Simulation summary

Q: What does r2SCAN+rVV10 give for a short-circuited metal-insulator-metal stack (metal: Pt(111), insulator: wurtzite AlN(0001)) (8 cation planes thick, fcc Pt strained to fit the film, abrupt single-domain model, with 1/3 N removed and 1/3 O added for each outermost cation at its top interface, polarized away from the top interface, planes counted from the interface that the polarization points away from) (remark: not checked against measurements; an electrode reconstructed)?
A: The out-of-plane polar cation-anion offset in cation plane 8 is 0.63 Å.